Measurements on LiBiO3 (Pccn) find an optical gap of 1.8 eV (diffuse reflectance). We ran HSE06@PBE on LiBiO3 [R-3c] and found that its calculated energy gap is 1.50 eV.
Measurements on Os2Si3 (Pbcn) find a band gap of 2.3 eV (direct, approximate). We ran PBE0@PBE on Os2Si3 [Pbcn] and found that its calculated energy gap is 2.16 eV.